First-principles data

Task: estimate the HSE03 result for the (100) surface of FeRh2Sn in I4/mmm (8.2 Å film) (remark: doubtful: it includes the strain energy of another functional's geometry).
Answer: E_surf 1.79 J m-2

Q: What does GGA-PBEsol give for Nb₃V₂N₅ in Cm?
A: The volume is 9.8 Å³/atom.

Task: estimate the r²SCAN result for the (001) surface of NbRuP in Pnma (10.7 Å film).
Answer: average nearest-neighbor distance 2.427 angstrom, film thickness measured between the outermost atomic centers 9.312 angstrom and minimum nearest-neighbour distance 2.301 angstrom

Q: What does r2SCAN+D3(BJ) give for Au substituting for Zr in reidite (ZrSiO4) in I41/a (1 in 8)?
A: The net μ_spin per cell is 1 μ_B and the maximum site-projected spin moment is 0.408 μ_B.